DFT results

crystal, symmetry, functional, unscreened Drude plasma frequency ħω_p [eV], smallest eigenvalue of the unscreened plasma frequency tensor [eV], lowest plasmon frequency [eV], localized surface plasmon resonance quality factor −ε_1/ε_2 at 633 nm, solar absorptance of an opaque sample [%], visible transmittance T_vis at a film thickness of 10 nm [%]
YSc2Al3, P4/mmm, r2SCAN meta-GGA, 3.41, 2.97, 14.22, 0.02, 43, 17
GaSn2, C2/m, r2SCAN meta-GGA, 9.62, 9.24, 13.45, 1.1, 15, 10